1. amorphous In-Ga-Zn oxide (In:Ga:Zn = 10:1:1), In atom (with a share of the trapped electrons; neighbours O at 2.07, 2.14, 2.15 and 2.15 Å; nearest metal In at 2.95 Å; 4.33 Å from the defect) at interstitial H (charge -1; as a hydroxyl; nearest metals In at 2.4 Å, In at 2.5 Å, In at 2.7 Å, In at 2.9 Å and Ga at 3.2 Å): r²SCAN (remark: a learned potential made the glass; it may ionize in a larger cell; metals trap two of the electrons, and in HSE06 such forms are almost never as stable as charge +1; includes a lasting rearrangement of the glass) s-electron gain inside the atomic sphere vs. the same atom with no defect 0.05
2. bare Mo(110), C atom (bonded to 3 H and C; one of 3 alike) of intact adsorbed (3-aminopropyl)triethoxysilane, coverage 0.65 per nm²: r²SCAN ΔSCF on r²SCAN+rVV10 geometries (remark: not checked against measurements) initial-state part of the C 1s shift (relative to C bonded to 3 H and C in gaseous APTES, after adding the adsorbate-free surface's work function) 1.95 eV
3. Al(dmap)I adsorbed on Al/Cu-terminated η2-CuAl(001) (axes b < c < a), dmap: 1-dimethylamino-2-propoxide: rev-vdW-DF2 q$_{ads}$ (Bader) -0.70 e, adsorbate-induced work function change, one adsorbate per 1.23 nm² -1.40 eV, highest adsorbate normal-mode frequency (harmonic approximation) 3048 cm⁻¹
4. tetragonal PbTiO$_3$, point defect Pd$_\text{Pb}$, each chemical potential set to the energy per atom of the pure element: r²SCAN with HSE06 band edges (remark: not checked against measurements) defect formation energy at mid-gap 2.51 eV, q minimizing the formation energy E$_f$(q) at E$_F$ = E$_g$/2 above the VBM 0.00 e
5. In-Ga-Zn oxide (amorphous, 1:3:6 metal atomic ratio), Ga atom (bonded to 4 O; 3.61 Å from the defect) at an O vacancy with one H 3.7 Å away (charge -1; as H on metal; the missing O was bonded to 1 Ga and 3 Zn; the metals nearest to the vacant site are Ga at 1.3 Å, Ga at 1.7 Å, Zn at 2.3 Å, Zn at 3.3 Å and Zn at 3.4 Å): LAK on r²SCAN geometries (remark: such values missed their lab check; a learned potential made the glass; metals trap two of the electrons, and in HSE06 such forms are almost never as stable as charge +1) ⁷¹Ga NMR quadrupolar coupling parameter C_Q 12.4 MHz
6. reaction IrCp(CO)* → Ir(Cp)* + CO* on Ir(100): harmonic transition-state theory on rev-vdW-DF2 (remark: this method missed its lab check on barriers; an earlier saddle may be higher) 300 °C reverse rate constant per site at unit coverages, log10(k/s⁻¹) 4.9
7. amorphous In-Zn oxide (In:Zn = 1:2), In atom (with a share of the trapped electrons; neighbours O at 2.14, 2.20, 2.22, 2.30 and 2.53 Å; nearest metal In at 2.93 Å; 2.17 Å from the defect) at an O vacancy holding one H (charge -1; as H on metal; the missing O was bonded to 2 In and 2 Zn; nearest metals In at 1.9 Å, Zn at 2.1 Å, Zn at 2.1 Å, In at 2.2 Å and Zn at 3.5 Å): r²SCAN (remark: a learned potential made the glass; it may ionize in a larger cell; metals trap two of the electrons, and in HSE06 such forms are almost never as stable as charge +1) s-electron gain inside the atomic sphere vs. the same atom with no defect 0.11
8. orthorhombic TiSi$_2$ (Cmcm), isolated [100] nanowire with a diameter of 1.47 nm, made, 42 atoms per unit cell, composition Ti$_{14}$Si$_{28}$: PBEsol on rescaled r²SCAN geometries (remark: this method missed its lab check on elements' work functions) Φ 4.30 eV
9. monoclinic Ga$_2$O$_3$, Cl$_\text{O}$–N$_\text{O}$ center, charge +1, spin 1/2, on the O site with 3 Ga at a mean 1.91 Å and the O site with 3 Ga at a mean 1.87 Å, about C1 symmetry, nucleus: N with 3 Ga at 1.89 to 1.93 Å, part of the defect and with the most spin: HSE06 local p-channel spin population (PAW-sphere projection) 0.576 electrons
10. gas-phase reaction Ru(TMM)(CO)$_2$ + PH$_3$ → RuH(PH$_2$)(TMM)(CO)$_2$, tmm: trimethylenemethane: PBE0-D3(BJ)//ωB97X-D3(BJ) (remark: the same calculation in ωB97M-V missed its lab check on transition metals' reaction enthalpies; a species has a lower, rearranged form; a species is a high-lying triplet, not what would really form) enthalpy of reaction at 298 K 71.3 kJ/mol
11. reaction [Zr(OH)$_4$(H$_2$O)$_2$] + C$_5$H$_9$NO$_4$ ⇌ [Zr(C$_5$H$_8$NO$_4$)(OH)$_3$(H$_2$O)] + 2 H$_2$O in aqueous solution, ligand, in any protonation state: L-glutamate: LC-ωPBE-D3(BJ)/SMD//B3LYP-D4 with no outer waters (remark: not checked against measurements, and ωB97M-V/SMD's mean absolute error on binding constants is 9.3 log units) log K value for the reaction at 25 °C 9.7
12. H at an interstitial site in amorphous In-Sn oxide (In:Sn = 5:1 at. ratio), in charge state -1, bonded as H–O(In)2 with O–In distances 2.13, 2.14 Å, next O 1.81 Å from H: r²SCAN (remark: a learned potential made the glass; this method's wavenumbers just missed their lab check) ω(O-H), harmonic stretch 3481 cm⁻¹, d(O–H) 0.974 Å, Bader charge on H 0.59 e
13. W(110) with 0.5 ML O in threefold hollows, (2×1), band of the rock of CH3 bonded to N (mixed with the antisymmetric N-C stretch of CH3 bonded to N; the 3rd highest in wavenumber of 3 such; 2 modes per cell) at the reacting site after the step SiMe3(NMe2) → SiMe3* + NMe2*, slab model with a cell area of 1.1 nm²: r²SCAN+rVV10 (remark: such values missed their lab check in r2SCAN+rVV10; the product may have lower forms) harmonic vibrational frequency of the band's lowest mode 1081 cm⁻¹, harmonic wavenumber of the highest mode in the band 1102 cm⁻¹
14. cubic Ru (Fm$\bar{3}$m), (111)[11$\bar{2}$] shear loading, all other σ$_{ij}$ = 0: r²SCAN (remark: past the first instability in r2SCAN) minimum eigenvalue of the acoustic tensor at 10.5% shear strain 129.8 GPa, minimum eigenvalue of the acoustic tensor at 14% shear strain 100.2 GPa, minimum eigenvalue of the acoustic tensor at 21% shear strain 6.2 GPa
15. hydroxylated α-Al2O3(0001), with 15.3 bridging OH per nm², intact adsorbed dicobalt hexacarbonyl tert-butylacetylene, coverage 0.73 per nm²: r²SCAN on r²SCAN+rVV10 geometries ΔE$_{vac}$ relative to the adsorbate-free surface 0.31 eV
16. vitreous As$_2$Se$_3$, one NH3 molecule, at the top of the barrier in one periodic cell's bottleneck, closest contact 2.35 Å between H of the gas and Se of the glass, opening centred 2.41 Å from the nearest atom of the undisturbed structure: r²SCAN+rVV10 (remark: a learned potential made the glass; a lower path may be missing) 7th highest harmonic eigenfrequency of the guest with the glass immobilised 490 cm⁻¹, 8th highest harmonic eigenfrequency of the guest with the glass immobilised 420 cm⁻¹, 9th highest harmonic eigenfrequency of the guest with the glass immobilised 280 cm⁻¹, 10th highest harmonic eigenfrequency of the guest with the glass immobilised 250 cm⁻¹, 11th highest harmonic eigenfrequency of the guest with the glass immobilised 210 cm⁻¹
17. baddeleyite (ZrO$_2$), Cl$_\text{O}$–O$_\text{i}$ center, charge -2, spin 1/2, on the O site with 3 Zr at a mean 2.09 Å, about C1 symmetry, nucleus: Cl with 4 Zr at 2.46 to 2.79 Å and 6 O at 2.52 to 2.81 Å, part of the defect, 2.48 Å from the atom with the most spin: r²SCAN on HSE06 geometries quadrupolar coupling constant C$_Q$ of chlorine-35 11.0 MHz, spin density integrated over the atom's Voronoi cell 0.015 electrons
18. amorphous Ga-Zn mixed oxide with a molar Ga-to-Zn ratio of 1:2, O atom (bonded to 2 Ga and 2 Zn; 3.07 Å from the defect) at interstitial H (charge +1; as a hydroxyl; nearest metals Zn at 2.4 Å, Ga at 2.4 Å, Zn at 2.5 Å, Zn at 2.7 Å and Ga at 2.9 Å): HSE06 on r²SCAN geometries (remark: such values missed their lab check; a learned potential made the glass) ¹⁷O quadrupolar coupling constant C_Q 3.03 MHz
19. N vacancy with added F near the interface of Si$_3$N$_4$ on the polar faces of GaN, 1.2 Å deep in a-Si$_3$N$_4$ on Ga-face GaN (0001), interface 1: r²SCAN (remark: one site in one model; not checked against measurements) E$_b$(F) at constant q = +2 (vs. free F atom, E$_b$ > 0 means bound) 6.71 eV, E$_b$(F) at constant q = +1 (vs. free F atom, E$_b$ > 0 means bound) 4.74 eV, E$_b$(F) at constant q = 0 (vs. free F atom, E$_b$ > 0 means bound) 5.41 eV, energy cost of removing the bound F as a free atom with the Fermi energy at the valence band edge E$_v$ of GaN 6.21 eV, BE w.r.t. free F atom (positive = bound, midgap E$_F$ in GaN) 5.52 eV, binding energy relative to an isolated F atom with the Fermi level at the conduction band minimum of GaN (positive = bound) 5.35 eV
20. β-Si3N4(0001) with 6.0 NH2 and 6.0 NH per nm², band of the rock of NH2 bonded to Si (mixed with the Si-N stretch of NH2 bonded to Si; motion of the slab's own bonds; the higher in wavenumber of 2 such; 5 modes per cell) at the reacting site before the step N-MoF5* + NH3 → N-MoF4(NH2)* + HF (earlier: MoF6 binds at N-H and loses F as HF; one surface proton had also moved), 1.5 nm² cell: PBEsol (remark: such values missed their lab check in r2SCAN+rVV10) intensity-weighted ⟨ν̃_harm⟩ 857 cm⁻¹
21. aqueous conversion of [ScCl(H2O)5]²⁺ (octahedral, singlet) to [ScCl(H2O)7]²⁺ (square antiprismatic, singlet), balanced with H2O(l): ωB97M-V/SMD//B3LYP-D4 with 12 explicit outer waters and a learned potential's vibrations (remark: not checked against measurements; unsure by about 10 kJ/mol) standard Gibbs energy difference (products − reactants) at 25 °C 8.0 kJ/mol
22. gaseous Pd(OH)(dmap), name: (1-dimethylamino-2-propoxo)(hydroxo)palladium: ωB97M-V//ωB97X-D3(BJ) (remark: not checked against measurements; the ion is at best metastable) IE_ad 7.63 eV
23. gaseous ZrI3, name: zirconium triiodide: G0W0@ωB97X-D3(BJ)//ωB97X-D3(BJ) (remark: not checked against measurements) binding energy of the occupied level numbered 7 from the HOMO, degenerate sets counted once 37.5 eV, binding energy of the occupied level numbered 8 from the HOMO, degenerate sets counted once 38.2 eV
24. In-Ga-Zn oxide (amorphous, 3:2:1 metal atomic ratio), Zn atom (bonded to 4 O at 1.89 to 2.14 Å), pristine structure from quench run 3: r²SCAN with semicore states (remark: such values missed their lab check; a learned potential made the glass) C_Q(⁶⁷Zn) 28.7 MHz